Simulation summary

Sr4Ni3O10 (Pbca) was studied in r2SCAN meta-GGA, where its magnetic moment equals 0.0 μB/atom.

the lanthanum zinc phosphide La₂ZnP₄ (P2₁) was studied in HSE06 hybrid DFT, where its magnetic moment equals 0.0 μB/atom.

Within r2SCAN+rVV10, Sr4Th8Sn3Bi4Sb5 (P63mc) is found to have a mean energy of a set of vacancies of 2.84 eV.

Within r2SCAN meta-GGA, Co3NiCu8 (P3m1) is found to have a density of 9.16 g/cm³, an energy above competing phases of 71 meV/atom and a cohesive energy of 4.10 eV/atom.